Calculated properties

With RPBE//rev-vdW-DF2, we obtain for the reaction Ir(acac)(CO)2* → Ir(acac)(CO)* + CO* on Ir(211) precovered with 4.4 Al per nm² (1.82 nm² cell, acac: acetylacetonate) (remark: an adsorbed state may be short-lived; only an estimate, as no saddle converged) an activation barrier relative to the adsorbed reactant of 1.28 eV. Calculations on scission of surface-bound Al(CH$_{3}$)$_{3}$ into surface-bound Al(CH$_{3}$)$_{2}$ and CH$_{3}$ on Mo(321) predosed with Al to 5.4 atoms/nm² (supercell area of 1.11 nm²) with rev-vdW-DF2 (remark: this method missed its lab check on clean surfaces' barriers; an adsorbed state may be short-lived; it may split as it lands; the barrier may be too low, as DFT didn't follow the whole path) yield an activation barrier relative to the adsorbed reactant of 0.02 eV. With rev-vdW-DF2, we obtain for the elementary step Ni(CH$_{2}$CHCH$_{2}$)$_{2}$* → Ni(CH$_{2}$CHCH$_{2}$)(CH$_{2}$CHCH)* + H* on δ-phase Ni$_{2}$Si(100) in the b < a < c axis setting (Ni termination) with I pre-adsorbed at 4.8 per nm² (supercell area of 1.05 nm²) (remark: this method missed its lab check on clean surfaces' barriers; close to its periodic image, so may depend on the cell's size) an activation barrier relative to the adsorbed reactant of 0.92 eV. With r²SCAN+rVV10//rev-vdW-DF2, we obtain for the ligand-loss step in which adsorbed Ru(CH$_{3}$C(O)CHC(CH$_{2}$)O)(acac)2 sheds its CH$_{3}$C(O)CHC(CH$_{2}$)O ligand, which stays adsorbed, leaving Ru(acac)2*, on Ru(10-11) (acac: acetylacetonate) (remark: the same calculation in rev-vdW-DF2 missed its lab check; close to its periodic image, so may depend on the cell's size) an activation barrier relative to the adsorbed reactant of 1.15 eV.